Calculated properties

DFT (PBEsol) predicts that MgNiP (space group P4/nmm) has an electronic density of states near the Fermi level (within about 0.2 eV) of 0.510 states/eV per atom, a G_VRH of 58.69 GPa, a Young's modulus (Voigt–Reuss–Hill average) of 150.4 GPa, a second-order elastic constant C11 of 190.9 GPa, a second-order elastic constant C12 of 60.78 GPa and a second-order elastic constant C13 of 82.10 GPa.

r2SCAN meta-GGA predicts that BaAu2 (space group P6/mmm) (remark: doubtful) has an electronic density of states near the Fermi level (within about 0.2 eV) of 0.337 states/eV per atom and a mean Fermi velocity ⟨v_F⟩ of 6.001 10⁵ m/s.

TASK predicts that Fe3Rh (space group Pm-3m) (remark: not the ground state) has an electronic density of states near the Fermi level (within about 0.2 eV) of 0.786 states/eV per atom, a mean Fermi velocity ⟨v_F⟩ of 3.228 10⁵ m/s, a spin polarisation near the Fermi level of -77.10 % and a maximum local spin moment of 3.218 μB.

DFT (PBEsol) predicts that BePb4S5 (space group R-3m) has an electronic density of states near the Fermi level (within about 0.2 eV) of 0.045 states/eV per atom.

LDA (VWN) gives La2SnSe (space group R-3m) an electronic density of states near the Fermi level (within about 0.2 eV) of 0.467 states/eV per atom and a mean Fermi velocity ⟨v_F⟩ of 3.223 10⁵ m/s.

TM gives B4N2PAs (space group R3m) (-1% [0001] uniaxial strain) an electronic density of states near the Fermi level (within about 0.2 eV) of 0.027 states/eV per atom.

DFT (PBEsol) gives Ti6InBi (space group P-6m2) an electronic density of states near the Fermi level (within about 0.2 eV) of 1.189 states/eV per atom.

MS2 predicts that Sc2AlTl (space group Fm-3m) has an electronic density of states near the Fermi level (within about 0.2 eV) of 0.616 states/eV per atom and a mean Fermi velocity ⟨v_F⟩ of 3.153 10⁵ m/s.

HSEsol gives B3AlPSb3 (space group R3m) an electronic density of states near the Fermi level (within about 0.2 eV) of 0.149 states/eV per atom.

vdW-DF-cx predicts that Ta2HfVN4 (space group P4mm) (on the lattice of Ta2NbVN4) has an electronic density of states near the Fermi level (within about 0.2 eV) of 0.475 states/eV per atom.

DFT-LDA gives La3CAs (space group Pm-3m) (at the lattice parameters of La3CSb) an electronic density of states near the Fermi level (within about 0.2 eV) of 0.685 states/eV per atom.

r2SCAN+SOC predicts that B2 RuAl (space group Pm-3m) (+0.75% biaxial strain in the (110) plane) has an electronic density of states near the Fermi level (within about 0.2 eV) of 0.759 states/eV per atom and a mean Fermi velocity ⟨v_F⟩ of 5.683 10⁵ m/s.

HSE06 hybrid DFT gives TaMn4Ru (space group F-43m) an electronic density of states near the Fermi level (within about 0.2 eV) of 0.465 states/eV per atom.

HISS+SOC gives MoCu2 (space group I4/mmm) an electronic density of states near the Fermi level (within about 0.2 eV) of 0.475 states/eV per atom and a mean Fermi velocity ⟨v_F⟩ of 6.002 10⁵ m/s.

LAK gives Ta3TiW4 (space group P4/mmm) an electronic density of states near the Fermi level (within about 0.2 eV) of 1.029 states/eV per atom.

DFT-LDA gives RhGe2 (space group I4/mcm) an electronic density of states near the Fermi level (within about 0.2 eV) of 0.403 states/eV per atom.

r2SCAN meta-GGA predicts that Hf6N2O (space group P-31m) has an electronic density of states near the Fermi level (within about 0.2 eV) of 0.631 states/eV per atom.

HSE06 hybrid DFT predicts that TiZn2Ge (space group P4/mmm) has an electronic density of states near the Fermi level (within about 0.2 eV) of 0.231 states/eV per atom, a mean Fermi velocity ⟨v_F⟩ of 8.005 10⁵ m/s, a G_VRH of 68.13 GPa, a Young's modulus (Voigt–Reuss–Hill average) of 170.3 GPa, a second-order elastic constant C11 of 216.4 GPa and a second-order elastic constant C12 of 75.35 GPa.

HSE06 hybrid DFT gives TaPd (space group P4/nmm) (-0.8% uniaxial strain along [100]) an electronic density of states near the Fermi level (within about 0.2 eV) of 0.362 states/eV per atom, a mean Fermi velocity ⟨v_F⟩ of 6.039 10⁵ m/s, a strain energy of 0.511 meV/atom and a uniaxial tensile stress (negative in compression) of -1.301 GPa.

r2SCAN+D3(BJ)-ATM gives A15 Nb3Sn (space group Pm-3n) an electronic density of states near the Fermi level (within about 0.2 eV) of 1.375 states/eV per atom.

DFT (PBEsol) gives ordered In0.5Al1.5NAs (space group P3m1) (shear strain of +2.4% between the [1-100] and [11-20] directions) an electronic density of states near the Fermi level (within about 0.2 eV) of 0.090 states/eV per atom, a strain energy of 1.200 meV/atom and a shear stress component of 0.840 GPa.

SOGGA gives TaIrZn (space group Imm2) an electronic density of states near the Fermi level (within about 0.2 eV) of 0.566 states/eV per atom, a mean Fermi velocity ⟨v_F⟩ of 4.737 10⁵ m/s, a Drude plasma energy ħω_p averaged over directions of 4.917 eV and a product of resistivity and electron mean free path, averaged over directions of 10.74 10⁻¹⁶ Ω m².

LDA (VWN) gives Ni2In3 (space group P-3m1) (-0.8% [11-20] uniaxial strain) an electronic density of states near the Fermi level (within about 0.2 eV) of 0.335 states/eV per atom.

TM predicts that Sr2Ir2AlSi (space group P4mm) (biaxial ε_∥ = -3%, (001) plane) has an electronic density of states near the Fermi level (within about 0.2 eV) of 0.663 states/eV per atom, a strain energy of 24.69 meV/atom and an avg. in-plane stress (+ = tension) of -5.394 GPa.